Computed values

## SrOs2O6 (P-31m)
r2SCAN+D3(BJ)-ATM results
formation energy per atom: -1.6 eV/atom

## Rb2LiRhH6 (11-20) (P-3m1), 11.8 Å thick film
TM results
IP: 4.2 eV

## Ag2CdSiSe2Te2 (Fmm2), Bi substitutional on Te, 1 of 8 replaced
DFT-PBEsol results
substitution energy E_sub: 1.1 eV

## MgCdHg2Se4 (P3m1), neutral interstitial O, supercell of 32 atoms
DFT-PBEsol results
calculated HOMO-LUMO energy gap ΔEHL: 0.000 eV
calculated largest energy gap near the Fermi level: 0.270 eV

## Mg4Ag3Al (P4/mmm)
SevenNet-l3i5 (machine-learned potential) results
remark: doubtful: it relaxed to a cell whose proportions differ from the given one's by over 8%
average volume per atom: 19 A^3/atom

## CrV2MoN4 (P3m1)
PET-OMat-S (machine-learned potential) results
bulk modulus: 350 GPa

## RbSr2TaO5 (Immm)
MS-PBEl results
electron band mass: 1.15 m₀

## Mo4S2Se5Te (Pm)
r2SCAN+D3(BJ) results
cell parameter a: 5.701 Å
unit-cell parameter b: 3.295 Å
length of lattice vector c: 13.08 Å

## LaCuRuGe2 (F222)
DFT-PBEsol results
calculated band-gap energy: 0.0 eV

## GdPdSb (10-10) (P6_3mc), 7.9 Å thick film
DFT-HSE06 results
magnetic moment per atom: 2.3 Bohr magnetons per atom

## Fe3Ga2 (10-11) (R-3m), 13.5 Å thick film
DFT-HSE06 results
remark: doubtful
workfunction: 4.1 eV

## Mn2PtNi5 (Pbam), neutral Mn-site vacancy, supercell of 32 atoms
optPBE-vdW results
electronic density of states near the Fermi level (within about 0.4 eV): 1.218 states/eV per atom
electron spin polarization in an energy window around EF: 8.58 %
total magnetic moment per cell: 33.14 μ_B
highest spin magnetic moment among all atomic sites: 3.154 μ_B

## δ-WN, Ru substitutional on W, 1 of 18 replaced
SCAN results
remark: doubtful: it includes the strain energy of another functional's geometry
substitution energy E_sub: -0.1 eV

## La2Zr2O7 (Fd-3m), Ru substitutional on Zr, 1 of 8 replaced
DFT-PBEsol results
total magnetic moment per cell: 2 μ_B
highest spin magnetic moment among all atomic sites: 1.274 μ_B

## PbO2, (010)-oriented film, roughly 15 angstroms thick
HSE12+SOC results
calculated band-gap energy: 1.3 eV

## Ca4Mg (I4/m), neutral Mg-site vacancy, supercell of 25 atoms
DFT-PBEsol results
electronic density of states near the Fermi level (within about 0.4 eV): 1.212 states/eV per atom